Computed values

Q: What does PET-OMat-S (machine-learned potential) give for intermetallic CoNi2Fe3 in P3m1, no. 156?
A: The incompressibility is 182 GPa.